Computed values

formula & symmetry & system & method & remark & result \\
\hline
pristine W(110) & - & reaction [C5H14NSi]* + TaCl5 → Cl* + [C5H14NSi]TaCl4* at a full inhibitor layer of (dimethylamino)trimethylsilane (bound by SiMe3(NMe2) → SiC5H14N* + ½ H2; 2.0 per nm²), at a gas pressure of 10 Pa, in a 1.48 nm² simulation cell & transition-state theory on r2SCAN+rVV10 & not checked against measurements; an unconfirmed saddle; its electronic state is in doubt; with estimated vibrations & log10(A / s⁻¹) for the reaction from the adsorbed state at 400 °C 13.2; log10 of the rate constant from the adsorbed state in s⁻¹ at 400 °C 7.5 \\
second intermediate in the aqueous cleavage of the Hf-O bond of Hf(OH)3-OZr(OH)3 (a cluster model of doped or mixed HfO2) by H3PO4 & - & 3 further explicit waters, etchant at 1 mol/L, a path on which the metal first binds the new group; at this point: with the bond whole and a new group other than water on the metal & B3LYP-D4/C-PCM & - & Hf-O bond distance (bond to the leaving group) 2.194 Å \\
o-HfO$_{2}$:Ce (Pca2₁, 12.5% of cations) with the dopants filling successive neighbouring cation planes stacked along [100] & - & stress-free Hf$_{28}$Ce$_{4}$O$_{64}$ cell, monodomain, 1 = long axis, 3 = polarization direction with fluorite as the nonpolar reference & LDA & not checked against measurements & elastic stiffness constant C$_{11}$ 393 GPa; elastic stiffness constant C$_{22}$ 393 GPa; elastic stiffness constant C$_{33}$ 365 GPa; elastic stiffness constant C$_{23}$ 134 GPa; elastic stiffness constant C$_{13}$ 130 GPa; elastic stiffness constant C$_{12}$ 169 GPa \\
dissociation of YHCl$_{2}$ into YCl$_{2}$ and H in the gas phase & - & - & PBE0-D3(BJ)//ωB97X-D3(BJ) & not checked against measurements & BDE at 0 K 2.86 eV \\
P21/c phase of Hf$_{0.5}$Zr$_{0.5}$O$_{2}$ & - & Hf$_{16}$Zr$_{16}$O$_{64}$ SQS supercell, one configuration, matched to the polar phase's (001) plane at -1% biaxial strain, own lowest-energy orientation & r²SCAN & not checked against measurements & relative energy with respect to the ferroelectric Pca2_1 film -46.6 meV per formula unit \\
Sr$_{3}$Ti$_{2}$O$_{7}$ in the Ruddlesden-Popper structure with 2 substitutional Zr on the Ti sublattice per 2-formula-unit cell & - & lowest arrangement found, stress-free, space group P21, the ideal Ruddlesden-Popper cell's axes a ≤ b & LDA & not checked against measurements; functionals disagree on whether it's polar; the cell is polar, so this may be a frozen ferroelectric's response; includes local shifts around the defects & polarization P from ionic displacements and formal charges 1.2 μC cm⁻² \\
amorphous form of InGaZnO$_{4}$ & - & Ga atom (neighbours O at 1.82, 1.84, 1.84 and 1.90 Å; nearest metal In at 3.01 Å; 2.5 Å from the defect) at interstitial H (charge +1; as a hydroxyl; nearest metals Ga at 2.5 Å, Zn at 2.5 Å, Zn at 2.7 Å, Ga at 2.8 Å and Ga at 3.0 Å) & r2SCAN ΔSCF & not checked against measurements; a learned potential made the glass; includes a lasting rearrangement of the glass; without the cell's charged background, about 0.2 eV higher per unit of positive charge & Ga 2p core-level binding energy shift relative to the Ga average in the defect-free film 0.24 eV \\
diamond cubic silicon & - & Au$_\text{Si}$–F$_\text{i}$ complex, total magnetic moment 1 μB for q = +1 and 2 μB for q = 0 & HISS & it has rearranged away from the named sites; the spin is unsure & ΔQ in the one-dimensional configuration coordinate diagram (+1/0) 2.44 amu^½ Å; maximum displacement of any atom between the q = +1 and q = 0 geometries 0.15 Å \\
the reaction Al(C2H5)2(Cp)* → Al(C2H5)2* + (Cp)* on Al/Ni-terminated NiAl(110) & - & - & r2SCAN+rVV10//rev-vdW-DF2 & this method puts whole depositions too far uphill & reaction energy for separately adsorbed reactants and products -0.26 eV \\
orthorhombic yttrium monosilicide (YSi) & Cmcm, No. 63 & Y$_\text{i}$ & r2SCAN + dilute-defect thermodynamics & not checked against measurements & low-T effective defect formation energy, E$_{f}$^eff, for the on-stoichiometry crystal 6.63 eV \\
monoclinic HfO2 & P21/c & interstitial C, net spin 0 μB at charge 0 and 1 μB at charge -1, in a metastable form at charge 0 & HISS & one charge is never the lowest (negative U); this method missed its lab check & charge-state transition level (0/-1) referenced to the VBM 4.35 eV; charge-state transition level (0/-1) under the CBM 2.22 eV \\
diamond (carbon) & - & N$_\text{C}$, defect charge +1, concentration 1e20 cm⁻³, carrier-phonon scattering not included & PBEsol (partly with r2SCAN force constants) + T-matrix and Boltzmann transport & the same calculation in r2SCAN missed its lab check on dopants that give free carriers & mean phonon-defect scattering rate at 4 THz (mass perturbation only) 0.0013 ns⁻¹; mean phonon-defect scattering rate at 6 THz (mass perturbation only) 0.0067 ns⁻¹; mean phonon-defect scattering rate at 8 THz (mass perturbation only) 0.023 ns⁻¹; mean phonon-defect scattering rate at 12 THz (mass perturbation only) 0.16 ns⁻¹; mean phonon-defect scattering rate at 16 THz (mass perturbation only) 0.94 ns⁻¹; mean phonon-defect scattering rate at 24 THz (mass perturbation only) 2.6 ns⁻¹ \\
ferroelectric LiNbO3 & R3c & Zr on Li's site, with the pure elements as reservoirs & rev-vdW-DF2 with HSE06 band edges & not checked against measurements & ΔH$_{f}$ (E$_{F}$ = E$_{VBM}$ + E$_{g}$/2) -4.97 eV; stable charge state q at midgap E$_{F}$ 3 e \\
pseudomorphic V/Co(0001) & - & 1 ML & r2SCAN+rVV10 & - & work function (WF) 5.69 eV; minimum interatomic distance between the first monolayer and substrate Co 2.60 Å; Bader partial charge per atom in the first layer 0.22 e; abs(μ$_{spin}$) per atom (Hirshfeld, top layer) 0.34 Bohr magnetons; d-band center of the topmost atomic layer (E$_{F}$ = 0) 0.64 eV \\
CH$_{3}$CHCH/Cu(111) & - & - & rev-vdW-DF2 & - & q$_{ads}$ (Bader) -0.35 e; ΔΦ upon adsorption (1 adsorbate per 0.9 nm²) -0.65 eV; wavenumber of the stiffest harmonic adsorbate mode 3017 1/cm \\
amorphous TiO$_{2}$ with 4.1 OH/nm² & - & reaction C4H12NSi* + H2O → C4H13NOSi + H* at a full inhibitor layer of bis(dimethylamino)dimethylsilane (bound by SiMe2(NMe2)2 + H* → SiC4H12N* + C2H7N; 2.0 per nm²), supercell area of 1.46 nm² & optB88-vdW//r2SCAN+rVV10 & r2SCAN+rVV10 missed its lab check on layers' densities and losses; one patch of a glass that a learned potential made & activation barrier from the adsorbed state 1.07 eV; transition-state energy relative to the separated reactants 0.40 eV; reaction energy to the adsorbed products, relative to the separated reactants -0.35 eV; net reaction energy with reactants and products at infinite separation 1.24 eV; E$_{des}$ of the gaseous product 1.59 eV \\
wurtzite GaN & P63mc & P on N's site next to interstitial Ga, charge +1 & r²SCAN & such values missed their lab check, which had only other elements & initial-state Ga 2p core-level shift ΔE$_{B}$ with respect to the perfect crystal for the atom at 1.2 Å from the defect centre 1.07 eV; initial-state Ga 2p core-level shift ΔE$_{B}$ with respect to the perfect crystal for the atom at 2.1 Å from the defect centre 0.87 eV; Ga 2p binding energy shift from the defect-free crystal in the initial-state approximation, for one atom 2.3 Å from the defect centre (lower value of 2 site types at this distance) 0.60 eV; initial-state Ga 2p core-level binding energy shift relative to the pristine crystal for an atom 2.3 Å from the defect center (higher value of 2 inequivalent site types at that distance) 0.79 eV; initial-state Ga 2p core-level shift ΔE$_{B}$ with respect to the perfect crystal for the atom at 3.0 Å from the defect centre 0.62 eV; initial-state Ga 2p core-level shift ΔE$_{B}$ with respect to the perfect crystal for the atom at 3.1 Å from the defect centre 0.65 eV \\
gas-phase DEA reaction e⁻ + MoO → Mo⁻ + O & - & - & ωB97M-V//ωB97X-D3(BJ) & not checked against measurements & thermodynamic threshold (T = 0 K) 4.55 eV \\
Ge(110) surface with all other sites capped by H & - & band of the bend of GeH bonded to three Ge (4 modes per cell) at the reacting site after the step PH3(g) → PH2* + H* (at two bonded surface atoms (bare Ge and bare Ge)), simulation cell of 1.4 nm² & rev-vdW-DF2 & not checked against measurements; the product may have lower forms & surface-normal component of the infrared intensity per cell 2.2 km/mol \\
pristine Ru(0001) & - & inhibitor layer of 1,3-diisopropylimidazol-2-ylidene (bound by IiPr → C9H15N2* + ½ H2), supercell area of 1.57 nm² & r2SCAN+rVV10 & this method missed its lab check on layers' densities and losses & saturation coverage, until sites run out or further molecules gain over 2.0 eV less than the first 1.9 molecules per nm² \\
parallel bilayer of WSi2N4 on MoSi2N4 midway between AbBcBbA BcCaCcB and AbBcBbA CaAbAaC stacking & - & stacking sequence read from the bottom up, capital letters denote anions, lattice-matched by strain & HSE06-D3(BJ) on r2SCAN+rVV10 geometries & not checked against measurements & potential step (top vacuum minus bottom vacuum) 0.3 mV \\
Pd & Fm-3m & slip by 1/2[1-10] on (111) & LDA on r2SCAN geometries & not checked against measurements & unstable stacking fault energy γ$_{usf}$ with in-plane relaxation also allowed 270 mJ/m² \\
reaction HF + InCl2(SbH2)(H2O) → InFCl2(H2O) + SbH3 in aqueous solution & - & pure water as a continuum only, non-dissociated solutes at 1 mol/L & DLPNO-CCSD(T)/CBS//B3LYP-D4 plus ωB97M-V/SMD solvation & checked against only a few measurements; the continuum hydrates HF too weakly & free-energy change ΔG from reactants to products at 25 °C 32.3 kJ mol⁻¹ \\
amorphous oxide with a metal composition of In:Ga:Zn = 1:3:2 & - & O atom (bonded to 2 Ga and 1 Zn; 3.03 Å from the defect) at interstitial H (charge -1; as a hydroxyl; nearest metals Ga at 2.4 Å, Zn at 2.5 Å, Zn at 2.5 Å, Zn at 2.7 Å and Ga at 2.7 Å) & r²SCAN & such values missed their lab check; a learned potential made the glass; metals trap two of the electrons, and in HSE06 such forms are almost never as stable as charge +1; includes a lasting rearrangement of the glass & ¹⁷O QCC (C_Q) 5.01 MHz; η$_{Q}$ 0.40 \\